Computed values

Calculations on P at the coherent interface of Ir(111) with Ru(0001) (most stable site, one solute atom per 0.77 nm², matched at 1:1 surface cells, rotated by 0°, Ru strained by 0.5% and 0.5%) with DFT-r2SCAN (remark: an idealized interface, with no sites tried inside the Ru) yield a smallest P-Ir spacing around the P solute of 2.44 Å, a net Bader charge of the P solute of 0.15 e and a Voronoi volume VV of solute P of 14.1 Å3.